Simulation summary

compound  case  functional  remark  oxygen K-edge photoabsorption onset (defined by σ reaching 0.25 Mb) [eV]  absorption-weighted mean photon energy ⟨E⟩ at the O K edge from 528 to 548 eV [eV]  energy of the 1st of 3 peaks in the oxygen K-edge X-ray absorption spectrum [eV]  energy position of oxygen K-edge XANES peak 2 of 3 [eV]  energy of the 3rd of 3 absorption maxima at the oxygen K edge [eV]
InGaZnO4 with an amorphous structure  O atom (of a hydroxyl; neighbours Ga at 1.89 Å (which has 5 O), In at 2.08 Å (5 O); H at 1.013 Å; 1.01 Å from the defect) at interstitial H (charge +1; as a hydroxyl; nearest metals Ga at 2.5 Å, In at 2.6 Å, In at 2.7 Å, In at 2.9 Å and Ga at 2.9 Å), 1 eV broadening, energies calibrated against the measured ZnO peak  LAK with a full core hole on r2SCAN geometries  such values missed their lab check; a learned potential made the glass; includes a lasting rearrangement of the glass  532.77  539.87  535.5  540.0  545.6
amorphous In-Zn oxide (In:Zn = 1:3)  O atom (neighbours Zn at 2.00 Å (which has 4 O), Zn at 2.02 Å (4 O), Zn at 2.13 Å (4 O), In at 2.16 Å (5 O)), defect-free, quenched sample 1, 1 eV broadening, energy scale calibrated to ZnO's measured peak  LAK with a full core hole on r2SCAN geometries  such values missed their lab check; a learned potential made the glass  531.91  538.26  533.8  535.6  537.7